Simulation summary

1. Nb4W2C5 [C2], N substituting for C (site 4 of 5), 1 in 15: GGA-PBEsol density of states within about 0.4 eV of the Fermi energy 0.406 states/eV per atom
2. SrCa2Ga2 [P4/mbm]: HSEsol (remark: doubtful) density of states within about 0.4 eV of the Fermi energy 0.510 states/eV per atom
3. CaAgZn4 [F-43m]: WC density of states within about 0.4 eV of the Fermi energy 0.386 states/eV per atom
4. AuCu2GeTe4 [I-42m]: r²SCAN density of states within about 0.4 eV of the Fermi energy 0.424 states/eV per atom
5. Zr2TiMo3N6 [P312], neutral N vacancy, 36-atom cell: HISS (remark: doubtful: the cells may differ in a second way, such as a distortion that only some of them made, so their differences needn't come from the stated change) density of states within about 0.4 eV of the Fermi energy 0.192 states/eV per atom
6. PtAgCuAl9 [P4mm]: N12 density of states within about 0.4 eV of the Fermi energy 0.303 states/eV per atom
7. Y2FeIr4P3 [C222], substitutional Au impurity at the Ir site (site 2 of 3), 1 of 12 replaced: vdW-DF-cx density of states within about 0.4 eV of the Fermi energy 0.439 states/eV per atom, spin polarization near E_F 3.77 %, total spin moment m_s of the cell 7.498 Bohr magnetons, highest spin magnetic moment among all atomic sites 2.360 Bohr magnetons
8. TaIr2RuSi2 [I4mm]: OFR2 (remark: doubtful: the average over energy may be far from the value at the Fermi level itself, and can even change the other way) density of states within about 0.4 eV of the Fermi energy 0.293 states/eV per atom
9. Ta3WIr4 [Pmmm], substitutional Au impurity at the Ir site (next to 4 Ir, 6 Ta and 2 W), 1 of 16 replaced: BEEF-vdW density of states within about 0.4 eV of the Fermi energy 0.629 states/eV per atom
10. Cu3Au-type Pt3Sn, substitutional Ga impurity at the Sn site, 1 of 8 replaced: r2SCAN+rVV10 density of states within about 0.4 eV of the Fermi energy 0.348 states/eV per atom
11. LaYBi [P4/nmm]: HSE density of states within about 0.4 eV of the Fermi energy 0.666 states/eV per atom
12. Ta4WTe10 [Cm]: r2SCAN+SOC density of states within about 0.4 eV of the Fermi energy 0.550 states/eV per atom
13. Nb2Te3 [P21/m], neutral Te vacancy (5-fold site), 30-atom cell: HSE density of states within about 0.4 eV of the Fermi energy 0.351 states/eV per atom
14. InBi4Se7 [P-3m1], neutral Se vacancy (site 2 of 4), 36-atom cell: HSE06+D3(BJ) density of states within about 0.4 eV of the Fermi energy 0.153 states/eV per atom
15. FeNi2 [P-62m], substitutional Co impurity at the Fe site (site 1 of 2), 1 of 9 replaced: GGA-PBEsol density of states within about 0.4 eV of the Fermi energy 0.994 states/eV per atom, spin polarization near E_F -42.57 %, total spin moment m_s of the cell 33.81 Bohr magnetons, highest spin magnetic moment among all atomic sites 2.662 Bohr magnetons
16. CuMnRhSe4 [Imma], substitutional As impurity at the Se site (next to 1 Cu, 2 Mn and 1 Rh), 1 of 16 replaced: HSE (remark: not the ground state) density of states within about 0.4 eV of the Fermi energy 0.258 states/eV per atom, spin polarization near E_F 54.17 %, total spin moment m_s of the cell 11.31 Bohr magnetons, highest spin magnetic moment among all atomic sites 3.887 Bohr magnetons
17. YCu2Sb2S2O4 [I4/mmm], neutral Sb-on-Cu antisite, 44-atom cell: rVV10 density of states within about 0.4 eV of the Fermi energy 0.247 states/eV per atom
18. Sc3ZnO [P63/m], neutral C interstitial, 30-atom cell: HISS density of states within about 0.4 eV of the Fermi energy 0.534 states/eV per atom
19. Ti3Pt2Zn [Pmma]: GGA-PBEsol density of states within about 0.4 eV of the Fermi energy 0.956 states/eV per atom
20. Cu3SbS4 [P-43m], As substituting for S, 25% As: OFR2 density of states within about 0.4 eV of the Fermi energy 0.436 states/eV per atom
21. Ca3RhSn3 [C2/m]: GGA-PBEsol density of states within about 0.4 eV of the Fermi energy 0.463 states/eV per atom, G_Hill 25.49 GPa, Young's modulus (Voigt–Reuss–Hill average) 65.94 GPa, VRH Poisson's ratio 0.294, aggregate compressional wave velocity V_P 4.064 km s⁻¹, speed of sound (shear waves, polycrystal) 2.197 km s⁻¹
22. LiIr2AgO6 [R3], neutral Ag-on-Li antisite defect, calculated in a cell of 40 atoms: r²SCAN density of states within about 0.4 eV of the Fermi energy 0.669 states/eV per atom
23. Hf3ZrS5Te3 [P3m1], substitutional Bi impurity at the Te site (site 3 of 3), 1 of 12 replaced: vdW-DF-cx density of states within about 0.4 eV of the Fermi energy 0.257 states/eV per atom
24. ordered IrGa0.75Al0.25 [P4/mmm], neutral Al-on-Ga antisite defect (site 1 of 2), calculated in a cell of 32 atoms: GGA-PBEsol density of states within about 0.4 eV of the Fermi energy 0.316 states/eV per atom
25. BaGa3Si [I4mm]: WC density of states within about 0.4 eV of the Fermi energy 0.274 states/eV per atom
26. WMo3Cu2Al10 [Cmmm], substitutional Ta impurity at the Mo site (next to 12 Al), 1 of 6 replaced: r²SCAN density of states within about 0.4 eV of the Fermi energy 0.189 states/eV per atom
27. cubic TiAl3, substitutional Pd impurity at the Ti site, 1 of 8 replaced: DFT-LDA density of states within about 0.4 eV of the Fermi energy 0.490 states/eV per atom
28. Zr5TiN6 [P-3m1]: GGA-PBEsol density of states within about 0.4 eV of the Fermi energy 0.331 states/eV per atom
29. Mg2CeSi2 [P4/mmm], substitutional Sr impurity at the Ce site, with 25% strontium: HSE density of states within about 0.4 eV of the Fermi energy 0.258 states/eV per atom, spin polarization near E_F -1.86 %, total spin moment m_s of the cell 2.938 Bohr magnetons, highest spin magnetic moment among all atomic sites 0.992 Bohr magnetons
30. ZrS [P4/nmm]: vdW-DF-cx density of states within about 0.4 eV of the Fermi energy 0.611 states/eV per atom
31. Pd3Ag13 [Amm2], substitutional Au impurity at the Ag site (site 4 of 7), 1 of 26 replaced: r²SCAN density of states within about 0.4 eV of the Fermi energy 0.247 states/eV per atom
32. PtNiCuAl [Pmmm]: HSE density of states within about 0.4 eV of the Fermi energy 0.223 states/eV per atom